a free-standing (011) film of 8 cation layers cut from polar orthorhombic (Pca21) Hf0.5Zr0.5O2, polar axis c, Hf and Zr in alternate planes, with 3 HCl taken up on each face per 37 Å² cell by r2SCAN+rVV10 (remark: not checked against measurements; it may have no barrier to the lower form; only metastable) -> mean bond length of H2O bound to 1 cation (at the polarization's negative face) 2.25 Å, mean Bader charge of H2O bound to 1 cation (at the polarization's negative face) 0.03 e